{"compound": "LuScRuPt", "space_group": "F-43m", "system": "pair: Pt Ru", "method": "a learned potential, in random cells that it relaxed and DFT didn't", "ordering energy from a machine-learning potential, with cells relaxed by the potential rather than by DFT [meV atom⁻¹]": 4}
{"compound": "Mo2Al3B10", "space_group": "P6/mmm", "system": "pair: Al Mo", "method": "a learned potential, in random cells that it relaxed and DFT didn't", "ordering energy from a machine-learning potential, with cells relaxed by the potential rather than by DFT [meV atom⁻¹]": -16}
{"compound": "ordered Zr0.5Ti1.5As", "space_group": "I4/mmm", "system": "pair: Ti Zr", "method": "a learned potential, in random cells that it relaxed and DFT didn't", "ordering energy from a machine-learning potential, with cells relaxed by the potential rather than by DFT [meV atom⁻¹]": 80}
{"compound": "Fe3Si", "space_group": "Pm-3m", "system": "pair: Fe Si", "method": "a learned potential, in random cells that it relaxed and DFT didn't", "ordering energy from a machine-learning potential, with cells relaxed by the potential rather than by DFT [meV atom⁻¹]": 127}
{"compound": "Hf3Zr3ReBi2", "space_group": "P-62m", "system": "pair: Hf Zr", "method": "a learned potential, in random cells that it relaxed and DFT didn't", "ordering energy from a machine-learning potential, with cells relaxed by the potential rather than by DFT [meV atom⁻¹]": 30}
{"compound": "HfNb4Mo", "space_group": "P-3m1", "system": "pair: Mo Nb", "method": "a learned potential, in random cells that it relaxed and DFT didn't", "ordering energy from a machine-learning potential, with cells relaxed by the potential rather than by DFT [meV atom⁻¹]": -12}
{"compound": "ScMgRhPt", "space_group": "F-43m", "system": "pair: Pt Rh", "method": "a learned potential, in random cells that it relaxed and DFT didn't", "ordering energy from a machine-learning potential, with cells relaxed by the potential rather than by DFT [meV atom⁻¹]": 9}